Simulation summary

Ba/Ta co-substituted HfO2 (monoclinic, P21/c) with cation fractions of 6.25% and 12.5%, respectively, zero external stress, random alloy modelled by one Hf26Ta4Ba2O64 SQS by r²SCAN+rVV10 → monoclinic angle 98.3 degrees, volume per cation site 35.55 Å³
H/Si(100)-(2×1) at 1 ML coverage (one H on each dimerized Si), those unreacted Si-H bonds that were held in place (3 per cell) around the step Si-H* + MoCl5 → Si-MoCl4* + HCl, cell area 1.2 nm² by finite-field PBEsol (remark: not checked against measurements; each bond is taken as a local mode) → summed infrared intensity of their stretches (before the step, field normal to the surface) 41 km/mol
gaseous BH2(NHtBu), name: (tert-butylamino)borane by G0W0@ωB97X-D3(BJ)//ωB97X-D3(BJ) (remark: not checked against measurements) → binding energy of occupied level 14 (counted from the highest, with levels of like energy grouped) 22.6 eV, binding energy of occupied level 15 (counted from the highest, with levels of like energy grouped) 24.7 eV, binding energy of occupied level 16 (counted from the highest, with levels of like energy grouped) 28.1 eV
gas-phase dissociative electron attachment e⁻ + YCl3(SMe2) → YCl2(SMe2)⁻ (as loosely held pieces) + Cl by CCSD(T)//ωB97X-D3(BJ) (remark: not checked against measurements; a ground state's spin is unsure) → thermochemical threshold energy at 0 K 4.71 eV
α-cristobalite SiO2(101) with a single-silanol density of 4.9 nm⁻², reaction Mg-O-H* + GaMe3 → Mg-O-GaMe2* + CH4 (next cycle's ligand exchange; following O-H* + MgCp2 → O-Mg(C5H5)* + CpH and then O-Mg(C5H5)* + H2O → O-Mg(OH)* + CpH; the grafted Mg is bonded to two O and one OH of the surface), 1.63 nm² supercell by r²SCAN+rVV10 (remark: the starting surface has a lower form) → H-C distance at the transition state (a bond that the reaction forms) 1.43 Å, Ga-O distance at the transition state (a bond that the reaction forms) 1.99 Å, O-H distance at the transition state (a bond that the reaction breaks) 1.23 Å, Ga-C distance at the transition state (a bond that the reaction breaks) 2.23 Å, lower bound on the transition state's imaginary frequency 1290 cm-1
cubic Ta (Im-3m), Rh_Ta at a ⟨100⟩-type edge dislocation, slip vector ⟨100⟩ on (011), line sense along ⟨011⟩, one defect per 9.3 Å of dislocation length by PBEsol (remark: the same calculation in r2SCAN missed its lab check) → binding energy to the dislocation (positive if they attract) 0.83 eV
GaN, Zn-for-Ga substitution neighboring a Mn-for-Ga substitution, charge +1, spin 1, about Cs symmetry, nucleus: Ga with 4 N at 1.93 to 2.03 Å, 3.2 Å from the atom with the most spin by HSE06 → quadrupole coupling eQVzz/h of ⁶⁹Ga 26.2 MHz, field-gradient asymmetry η 0.02, net spin on the atom (in its Voronoi cell) 0.007 electrons, net s spin on the atom (in its PAW sphere) 0.003 electrons, net p spin on the atom (in its PAW sphere) 0.005 electrons, net d spin on the atom (in its PAW sphere) -0.001 electrons
N at a subsurface interstitial site of Rh(100), weakest-bound N at 5.2 atoms/nm² (3/cell), most stable site at 2.15–4.3 Å depth, others still adsorbed by rev-vdW-DF2 → height of N above the clean surface's top atoms -3.67 Å, distance from N to the nearest Rh 2.00 Å, distance from N to the nearest other N of the layer 5.99 Å, Bader charge of N -0.83 e